Calculated properties

Formula & Symmetry & Case & Method & Remark & Result \\
\hline
Cs$_2$Te$_3$ & Cmc2$_1$ & valence-band holes & r²SCAN + spin-orbit coupling & The undoped crystal's own electrons and holes change the coefficient by 10 μV/K or more up to 10¹⁸ per cm³ at 600 K and up to 10¹⁹ at 900 K, and the second set's often at heavier doping and lower temperature too. Those values, of which some even have their sign reversed, hang on the gap, and on giving electrons and holes the same relaxation time. r2SCAN usually makes a gap too narrow. HSE06 gives these bands a gap of 1.08 eV & (S²σ/τ)_max at T = 300 K 16 ×10¹⁰ W/(m K² s); (S²σ/τ)_max at T = 600 K 18 ×10¹⁰ W/(m K² s); (S²σ/τ)_max at T = 900 K 18 ×10¹⁰ W/(m K² s) \\
Be$_2$SnSiAs$_4$ & I$\bar{4}$ & mobile electrons & r²SCAN + spin-orbit coupling & The undoped crystal's own electrons and holes change the coefficient by 10 μV/K or more up to 10¹⁸ per cm³ at 900 K, and the second set's often at heavier doping and lower temperature too. Those values hang on the gap, and on giving electrons and holes the same relaxation time. r2SCAN usually makes a gap too narrow. HSE06 gives these bands a gap of 1.20 eV & maximum power factor divided by relaxation time at 300 K with a Seebeck coefficient magnitude of at least 100 μV/K 2.5 ×10¹⁰ W/(m K² s); maximum power factor divided by relaxation time at 600 K with a Seebeck coefficient magnitude of at least 100 μV/K 11 ×10¹⁰ W/(m K² s) \\
In$_2$AlSb$_3$ & I$\bar{4}$m2 & mobile electrons & r²SCAN + spin-orbit coupling & The undoped crystal's own electrons and holes change the coefficient by 10 μV/K or more up to 10¹⁸ per cm³ at 900 K, and the second set's often at heavier doping and lower temperature too. Those values hang on the gap, and on giving electrons and holes the same relaxation time. r2SCAN usually makes a gap too narrow. HSE06 gives these bands a gap of 0.70 eV & maximum power factor divided by relaxation time at 300 K with a Seebeck coefficient magnitude of at least 100 μV/K 13 ×10¹⁰ W/(m K² s) \\
ZrGeF$_6$ & P2/c & valence-band holes & HSE06 + spin-orbit coupling & - & (S²σ/τ)_max at T = 300 K 9.7 ×10¹⁰ W/(m K² s); (S²σ/τ)_max at T = 600 K 17 ×10¹⁰ W/(m K² s); (S²σ/τ)_max at T = 900 K 18 ×10¹⁰ W/(m K² s) \\